Calculated properties

According to r2SCAN meta-GGA, YPd2Al3 (space group P6/mmm) has a density of electronic states g(E) within roughly 0.2 eV on either side of the Fermi level of 0.369 states/eV per atom, a ħω_p (directional average) of 5.368 eV, an in-plane Drude plasma frequency of 5.261 eV, a c-axis Drude plasma frequency of 5.576 eV, a direction-averaged ρλ of 13.07 10⁻¹⁶ Ω m² and a (ρλ)_ab of 13.15 10⁻¹⁶ Ω m². At the r2SCAN+D3(BJ) level, rhombohedral CuSr$_2$Zn (space group R3m, No. 160) (on the lattice of Ba2CuZn) shows a density of electronic states g(E) within roughly 0.2 eV on either side of the Fermi level of 0.696 states/eV per atom and a mean Fermi velocity ⟨v$_F$⟩ of 5.012 10⁵ m/s. At the r2SCAN meta-GGA level, tetragonal PdPtScZn (space group I$\bar{4}$m2, No. 119) shows a density of electronic states g(E) within roughly 0.2 eV on either side of the Fermi level of 0.344 states/eV per atom and a mean Fermi velocity ⟨v$_F$⟩ of 6.236 10⁵ m/s. At the WC level, tetragonal CaPPt$_3$ (space group I4mm, No. 107) shows a density of electronic states g(E) within roughly 0.2 eV on either side of the Fermi level of 0.589 states/eV per atom. According to r2SCAN+rVV10, tetragonal CCuLa$_2$Pt (space group P4/mmm, No. 123) has a density of electronic states g(E) within roughly 0.2 eV on either side of the Fermi level of 0.719 states/eV per atom. According to optB86b-vdW, orthorhombic Ni$_5$Ta (space group Cmmm, No. 65) has a density of electronic states g(E) within roughly 0.2 eV on either side of the Fermi level of 0.790 states/eV per atom. According to DFT (PBEsol), AgSbTe2 (space group R-3m) has a density of electronic states g(E) within roughly 0.2 eV on either side of the Fermi level of 0.258 states/eV per atom, a mean Fermi velocity ⟨v$_F$⟩ of 7.469 10⁵ m/s, a shear modulus (VRH average) of 21.64 GPa, an aggregate Young's modulus Y (VRH) of 58.05 GPa, an elastic constant C$_{11}$ of 90.93 GPa and an elastic constant C$_{12}$ of 41.63 GPa. At the SOGGA level, cubic CRu$_3$Ti (space group Pm$\bar{3}$m, No. 221) shows a density of electronic states g(E) within roughly 0.2 eV on either side of the Fermi level of 0.262 states/eV per atom, a shear modulus (VRH average) of 193.8 GPa, an aggregate Young's modulus Y (VRH) of 479.1 GPa, an elastic constant C$_{11}$ of 637.9 GPa, an elastic constant C$_{12}$ of 134.8 GPa and an elastic constant C$_{44}$ of 162.7 GPa. According to DFT (PBEsol), tetragonal AgCuMg$_4$ (space group P4/mmm, No. 123) has a density of electronic states g(E) within roughly 0.2 eV on either side of the Fermi level of 0.279 states/eV per atom, a ħω_p (directional average) of 7.333 eV, an in-plane Drude plasma frequency of 7.414 eV, a c-axis Drude plasma frequency of 7.168 eV, a direction-averaged ρλ of 11.14 10⁻¹⁶ Ω m² and a (ρλ)_ab of 10.72 10⁻¹⁶ Ω m². According to WC, hexagonal CdGa (space group P$\bar{6}$m2, No. 187) (on the lattice of MgGa) has a density of electronic states g(E) within roughly 0.2 eV on either side of the Fermi level of 0.393 states/eV per atom, a ħω_p (directional average) of 10.38 eV, an in-plane Drude plasma frequency of 10.24 eV, a c-axis Drude plasma frequency of 10.65 eV, a direction-averaged ρλ of 6.623 10⁻¹⁶ Ω m² and a (ρλ)_ab of 6.763 10⁻¹⁶ Ω m². At the r2SCAN meta-GGA level, CaCo2O6 (space group P-31m) (+0.75% uniaxial strain along [11-20]) (remark: doubtful: the cells may differ in a second way, such as a distortion that only some of them made, so their differences needn't come from the stated change) shows a density of electronic states g(E) within roughly 0.2 eV on either side of the Fermi level of 0.536 states/eV per atom and an E$_{strain}$ of 0.133 meV atom⁻¹. At the LAK level, rock-salt scandium monosulphide (space group Fm$\bar{3}$m, No. 225) (-1.5% uniaxial strain along [001]) shows a density of electronic states g(E) within roughly 0.2 eV on either side of the Fermi level of 0.525 states/eV per atom, a mean Fermi velocity ⟨v$_F$⟩ of 7.372 10⁵ m/s, an E$_{strain}$ of 3.940 meV atom⁻¹ and an axial stress under uniaxial loading (tensile positive) of -3.983 GPa. According to rMS-RPBEl, HfPtPdCu (space group I-4m2) (+2.4% biaxial strain in the (001) plane, other dimensions held) has a density of electronic states g(E) within roughly 0.2 eV on either side of the Fermi level of 0.371 states/eV per atom, a mean Fermi velocity ⟨v$_F$⟩ of 5.529 10⁵ m/s, an E$_{strain}$ of 20.22 meV atom⁻¹ and a mean in-plane stress σ$_∥$ (positive = tensile) of 8.988 GPa. At the DFT (PBEsol) level, fluorite-type cobalt disilicide shows a density of electronic states g(E) within roughly 0.2 eV on either side of the Fermi level of 0.342 states/eV per atom and a mean Fermi velocity ⟨v$_F$⟩ of 7.488 10⁵ m/s. According to DFT (PBEsol), hexagonal Al$_2$SiTi$_3$Zr$_3$ (space group P$\bar{6}$2m, No. 189) (on the lattice of Zr3Ti3Sn2Si) has a density of electronic states g(E) within roughly 0.2 eV on either side of the Fermi level of 1.212 states/eV per atom. At the OFR2 level, orthorhombic HfO$_2$Sc$_2$ (space group Immm, No. 71) shows a density of electronic states g(E) within roughly 0.2 eV on either side of the Fermi level of 0.682 states/eV per atom.